First-principles data

Crystal; Symmetry; Case; Theory; Remark; ΔEf [eV]
Nb3Cu; P4/nmm, No. 129; neutral vacancy on the Nb sublattice (next to 1 Cu and 13 Nb), copper-rich, 32 atoms/cell; r²SCAN+SOC; doubtful: it includes the strain energy of another functional's geometry; 3.04